Simulation summary

DFT (PBEsol) run on CaBeAsH (P3m1), on the lattice of CaBePH finished: bulk modulus = 90 GPa
r2SCAN meta-GGA run on AlRh4Nb (F-43m) finished: bulk modulus = 231 GPa
r2SCAN meta-GGA run on LuCa3NP2 (Immm) finished: bulk modulus = 75 GPa
r2SCAN meta-GGA run on ordered Cd0.5Hg0.5S0.25Se0.75 (P3m1) finished: bulk modulus = 52 GPa